DFT results

| compound | symmetry | theory | bulk modulus [GPa] |
|---|---|---|---|
| YbPtIn | P-62m, hexagonal | DFT (r2SCAN) | 94 |